HSE06, on the structure from r2SCAN gives calcite-type indium(III) borate (space group R-3c) an ε_∞ (HSE06) of 3.30.